Computed values

DFT-r2SCAN run on CsHO₄S (space group P2₁/c) finished: shear modulus = 8.2 GPa, Young's modulus = 21.5 GPa, Poisson ratio = 0.31, density = 3.32 g/cm³, hydrostatic bulk modulus = 17.7 GPa, universal anisotropy index = 0.76 [experimental value: density = 3.352 g/cm³ (289 K)]
DFT-r2SCAN run on Mg₄S₆Si (space group Cc) finished: mean electron effective mass = 0.41 electron masses
DFT-r2SCAN run on Ca₃Pt₂Si₄ (space group C2/m) finished: resistivity times mean free path along worst axis = 36.5 ×10⁻¹⁶ Ω m²
r2SCAN+U shifted to the HSE06 gap run on O₉P₃W (space group Cc) finished: refractive index at long wavelengths = 1.67, electronic permittivity = 2.79, refractive index at 589 nm = 1.69, birefringence at long wavelengths = 0.023, birefringence at 589 nm = 0.024, Abbe number = 53
DFT-r2SCAN run on La₂Ni₁₅Rh₂ (space group R3̄m) finished: mean Bader basin volume (La) = 18.9 Å³, mean Bader basin volume (Ni) = 12.1 Å³, mean Bader basin volume (Rh) = 15.1 Å³
r2SCAN+rVV10 run on V2WSe6 (space group C2/m) finished: log moment slope with log volume = 1.10, hydrostatic bulk modulus = 34.5 GPa
r2SCAN+rVV10 run on MgGa2Te3Se (space group P1) finished: bulk modulus = 34 GPa
r2SCAN+rVV10 run on C₁₈H₁₉NO (space group P1̄) finished: energy above hull = 177 meV/atom, cohesive energy = 4.95 eV/atom, density = 1.23 g/cm³
DFT-r2SCAN run on C₃S₆Ta₆Zr (space group C2/m) finished: wavelength (dip in reflectance) = 440 nm, reflectance (dip in reflectance) = 30 %
DFT-r2SCAN run on Cu₄Hf₂Si₄Ti (space group Immm) finished: permittivity at 633 nm (ε1) = 11, permittivity at 633 nm (ε2) = 22
DFT-r2SCAN run on Pr(HCO₂)₃ (space group R3m) finished: mean electron effective mass = 1.40 electron masses
DFT-r2SCAN run on AuCuS₃Se (space group P2₁/m) finished: nearest neighbours (S–S) = 2.10 Å, nearest neighbours (Cu–S) = 2.28 Å, nearest neighbours (Au–S) = 2.39 Å, nearest neighbours (Cu–Se) = 2.44 Å
DFT-r2SCAN run on AuSn₂Sr₆ (space group P2₁/c) finished: formation energy = -0.59 eV per atom
DFT-HSE06 run on H₈Mg₂Na₂Ru (space group Pbam) finished: computed least direct gap = 4.27 eV, computed band gap with spin-orbit coupling = 4.20 eV
DFT-r2SCAN run on AuNb₅Pd₄ (space group P4/mmm) finished: nearest neighbours (Au–Au) = 2.81 Å, nearest neighbours (Nb–Nb) = 2.81 Å, nearest neighbours (Pd–Pd) = 2.81 Å
DFT-r2SCAN run on KSrTbWO6 (space group F-43m) finished: nearest neighbours (W–O) = 1.92 Å, nearest neighbours (Tb–O) = 2.23 Å, nearest neighbours (K–O) = 2.94 Å, nearest neighbours (Sr–O) = 2.94 Å
r2SCAN+rVV10 shifted to the HSE06 gap run on C₂₀H₂₄N₆NiO₄ (space group P1̄) finished: onset of direct absorption at 1 per μm = 2.94 eV, computed onset above band gap = 0.03 eV, onset of direct absorption at 10 per μm = 2.94 eV, direct absorption at 589 nm = 0.00 per μm, efficiency of an ideal solar cell 0.5 μm thick by direct absorption = 2.2 %
DFT-r2SCAN run on Pt₂RhS₄ (space group Imma) finished: plasma frequency = 2.64 eV, rms Fermi velocity = 2.90 ×10⁵ m/s, resistivity times mean free path = 22.1 ×10⁻¹⁶ Ω m², lowest plasma frequency = 2.54 eV, highest plasma frequency = 2.74 eV, resistivity times mean free path along best axis = 20.3 ×10⁻¹⁶ Ω m²
DFT-r2SCAN run on GdO₆Pb₂Ta (space group C2/m) finished: magnetisation = 0.56 T
r2SCAN+U+rVV10 run on Cl₆CrK₂Rb (space group P2₁/c) finished: computed least direct gap = 3.11 eV
DFT-r2SCAN run on ScZr2GaC (space group P4/mmm) finished: mean interband ε2 from 800 to 2500 nm = 6.9
DFT-r2SCAN run on AgCu₃ (space group Imma) finished: formation energy = 0.09 eV per atom
DFT-r2SCAN run on TiIrCuAl (space group F-43m) (remark: metallic, and in good metals electrons carry most of the heat) finished: electronic thermal conductivity by Wiedemann Franz at 300 K = 12 W/(m K), bulk over shear modulus = 3.07, longitudinal sound speed = 5.34 km/s, transverse sound speed = 2.54 km/s, mean sound speed = 2.86 km/s, Debye temperature = 354 K, minimum lattice thermal conductivity = 1.0 W/(m K)
DFT-r2SCAN run on AuBa₂F₆ (space group Cmce) finished: nearest neighbours (Au–F) = 2.07 Å, nearest neighbours (Ba–F) = 2.62 Å